First-principles data

α-Sn (space group Fd-3m, No. 227) | DFT-PBEsol | average DOS within approximately ±0.2 eV of the Fermi level: 0.071 states/eV per atom
CFeGaLa2 (space group P4/mmm, No. 123), same cell size and shape as Sc2FeGaC | optB86b-vdW | average DOS within approximately ±0.2 eV of the Fermi level: 0.789 states/eV per atom | maximum local spin moment: 0.000 μ_B
cubic NbO3Sr, ε_biax = -1% in the (001) plane | DFT-r2SCAN | average DOS within approximately ±0.2 eV of the Fermi level: 0.239 states/eV per atom | energy difference ΔE with respect to the unstrained lattice: 3.400 meV per atom | direction-averaged in-plane stress σip (positive for tension): -4.091 GPa
Al4W2Mo3 (space group P-3m1) | WC | average DOS within approximately ±0.2 eV of the Fermi level: 0.902 states/eV per atom
BiTe (space group Fm-3m), -1.5% biaxial strain in the (001) plane | DFT-PBEsol | average DOS within approximately ±0.2 eV of the Fermi level: 0.735 states/eV per atom | average band velocity magnitude at EF: 12.25 10⁵ m/s | energy difference ΔE with respect to the unstrained lattice: 7.486 meV per atom | direction-averaged in-plane stress σip (positive for tension): -2.304 GPa
NW (space group P63/mmc, No. 194) | AM05 | average DOS within approximately ±0.2 eV of the Fermi level: 0.502 states/eV per atom
AgTe2Zn (space group I-42d, No. 122), under uniaxial strain of +3% in the [110] direction | vdW-DF3-opt1 | average DOS within approximately ±0.2 eV of the Fermi level: 0.651 states/eV per atom
W2Ta3C5 (space group R-3m) | DFT-PBEsol | average DOS within approximately ±0.2 eV of the Fermi level: 0.384 states/eV per atom
CsCl-type CuSc | WC | average DOS within approximately ±0.2 eV of the Fermi level: 0.672 states/eV per atom | average band velocity magnitude at EF: 4.916 10⁵ m/s
CrGeMn2S6 (space group R3, No. 146), under uniaxial strain of +1.5% in the [0001] direction | DFT-PBEsol | average DOS within approximately ±0.2 eV of the Fermi level: 0.499 states/eV per atom | spin polarization near EF: -72.54 % | maximum local spin moment: 2.398 μ_B | energy difference ΔE with respect to the unstrained lattice: 1.229 meV per atom | uniaxial stress (tension positive): 1.680 GPa
AlCoMg2 (space group P63/mmc, No. 194) | DFT-PBEsol | average DOS within approximately ±0.2 eV of the Fermi level: 0.776 states/eV per atom
In2AlP3 (space group C2/m), +1.5% biaxial strain in the (001) plane | DFT (LDA) | average DOS within approximately ±0.2 eV of the Fermi level: 0.326 states/eV per atom
AsBa2Cu2F2Sb (space group P4mm, No. 99), ε_biax = -1.2% in the (001) plane | DFT-PBEsol | average DOS within approximately ±0.2 eV of the Fermi level: 0.365 states/eV per atom | direction-averaged in-plane stress σip (positive for tension): -0.865 GPa
CaP4Sr (space group C2, No. 5) | DFT-PBEsol (remark: doubtful: the k-mesh, or the interpolation on it, may be too coarse) | average DOS within approximately ±0.2 eV of the Fermi level: 0.273 states/eV per atom
Ca2CuGe2 (space group C2/m, No. 12) | optPBE-vdW | average DOS within approximately ±0.2 eV of the Fermi level: 0.329 states/eV per atom
Mg4Se5Y (space group I4/mmm, No. 139), same cell size and shape as Mg4ScSe5 | DFT-r2SCAN | average DOS within approximately ±0.2 eV of the Fermi level: 0.175 states/eV per atom
Hf2OSn (space group Cc, No. 9) | MS-B86bl | average DOS within approximately ±0.2 eV of the Fermi level: 0.273 states/eV per atom
TaSn (space group P63/mmc) | DFT (LDA) | average DOS within approximately ±0.2 eV of the Fermi level: 1.151 states/eV per atom
GaInP2 (space group Pmm2, No. 25) | OFR2 | average DOS within approximately ±0.2 eV of the Fermi level: 0.368 states/eV per atom | average band velocity magnitude at EF: 9.933 10⁵ m/s
AuGeLa (space group P63mc, No. 186) | DFT (LDA) (remark: doubtful: the average over energy may be far from the value at the Fermi level itself, and can even change the other way) | average DOS within approximately ±0.2 eV of the Fermi level: 0.391 states/eV per atom
AsH6Rb (space group Pmmm, No. 47), 2.5 GPa | r²SCAN+D3(BJ) | average DOS within approximately ±0.2 eV of the Fermi level: 0.068 states/eV per atom
Fe2Ir4Pt3 (space group C2/m, No. 12), same cell size and shape as Fe2Ir4Ni3 | HISS | average DOS within approximately ±0.2 eV of the Fermi level: 0.446 states/eV per atom | spin polarization near EF: -1.90 % | maximum local spin moment: 3.453 μ_B
AuFe4Ti5 (space group P4/mmm, No. 123) | DFT-r2SCAN | average DOS within approximately ±0.2 eV of the Fermi level: 0.425 states/eV per atom | isotropic shear modulus μ (Hill approximation): 84.20 GPa | E_VRH: 219.9 GPa | elastic constant C11: 343.6 GPa | elastic constant C12: 93.67 GPa | elastic constant C13: 136.5 GPa
CrNi6Bi (space group P4/mmm) | DFT-r2SCAN (remark: doubtful) | average DOS within approximately ±0.2 eV of the Fermi level: 1.035 states/eV per atom | spin polarization near EF: 13.95 %